Calculated properties

Calculations on Al4Se3SCl4 (space group P1) with revTPSS (remark: doubtful) yield a me* of 0.46 m₀.
With r2SCAN meta-GGA, we obtain for Cs2RbBi3Te2SSe3 (space group P1) a me* of 0.20 m₀.
Calculations on Ga2Al5As5P2 (space group R3m) with HSE06 hybrid DFT (remark: doubtful) yield a me* of 0.32 m₀.
With optB88-vdW, we obtain for InAl4NAs4 (space group Imm2) a me* of 0.07 m₀.
With DFT-LDA, we obtain for ordered CdS0.6Te0.4 (space group I-4m2) a me* of 0.06 m₀.
With DFT (PBEsol), we obtain for LiScIrP (space group F-43m) (remark: doubtful: the gap is so narrow that the bands may be inverted) a me* of 0.18 m₀.
With MS1, we obtain for ordered Cs0.75K0.25H (space group Pm-3m) a me* of 0.55 m₀.
With HSE06 hybrid DFT, we obtain for ordered GaP0.2As0.4Sb0.4 (space group R3m) (remark: doubtful: the gap is so narrow that the bands may be inverted) a me* of 0.05 m₀.